First-principles data

LiMnNbO4 (P4_322, no. 95) by PBEsol+U → net moment 0.7 μB/atom